MS2 run on ordered LiTa₀.₅Nb₀.₅O₃ [C2] (remark: doubtful) finished: effective mass of electrons = 4.44 m_0